Task: estimate the r²SCAN+rVV10 result for PdGeAs₂ (space group P2₁2₁2₁).
Answer: net magnetic moment μ 0.00 Bohr magnetons per atom

Task: estimate the HSE06 result for Li₆Ni₂MnSc₂VMo₄O₁₆ (space group P222).
Answer: formation energy per atom -2.13 eV atom⁻¹

Q: What does r2SCAN give for Sc₇N (space group Cmc2₁)?
A: The cell volume per atom is 21.7 Å³ per atom.

Q: What does r²SCAN+U+rVV10 give for CoThCl₆ (space group Pnna)?
A: The net magnetic moment μ is 0.00 Bohr magnetons per atom.

Q: What does r²SCAN+rVV10 give for Ga2S3 (space group Cmc21) (no spin)?
A: The formation energy per atom is -0.81 eV atom⁻¹.
Experimentally, Ga2S3 (Cc) has a formation enthalpy of -122.8 kcal/mol, or -1.065 eV/atom (298 K).

Q: What does r2SCAN give for LaCmAu₂ (space group Pnma)?
A: The cell volume per atom is 26.4 Å³ per atom.

Task: estimate the r2SCAN result for Ti₃C (space group P6₃/mmc).
Answer: crystal density 4.52 g/cm³, energy relative to competing phases 55 meV per atom, E_coh per atom 5.93 eV atom⁻¹ and density of states at the Fermi level 0.60 per eV per atom

Q: What does r2SCAN give for the (11-22) surface of Nb3Mn3ZnSi2 (space group P-62c)?
A: The E_surf is 2.20 J m⁻².

Q: What does r²SCAN+rVV10 give for AlGeSe (space group P6₃mc)?
A: The formation energy per atom is -0.57 eV atom⁻¹.

Task: estimate the r2SCAN result for Mg₃TeO₆ (space group R3̄).
Answer: formation energy per atom -2.34 eV atom⁻¹

Q: What does r2SCAN give for MoPdAg₂ (space group P2₁/m)?
A: The crystal density is 10.66 g/cm³, the energy relative to competing phases is 32 meV per atom, the E_coh per atom is 3.90 eV atom⁻¹ and the density of states at the Fermi level is 0.36 per eV per atom.

Task: estimate the r2SCAN result for CoNi₅GeTe₂ (space group I4mm).
Answer: crystal density 8.40 g/cm³, energy relative to competing phases 94 meV per atom, E_coh per atom 4.17 eV atom⁻¹ and density of states at the Fermi level 0.45 per eV per atom

Q: What does r²SCAN+rVV10 give for Ga₂Sn₂O₅ (space group Pnma)?
A: The calculated direct band gap is 1.82 eV.

Q: What does r2SCAN give for Y₂MoO₅ (space group P4₂/m)?
A: The formation energy per atom is -3.20 eV atom⁻¹.

Task: estimate the r2SCAN result for CuGa₂Si₂N₅ (space group P2₁).
Answer: cell volume per atom 10.4 Å³ per atom

Task: estimate the r2SCAN result for C15 ZrNi₂ (311) (no spin).
Answer: work function Φ 4.08 eV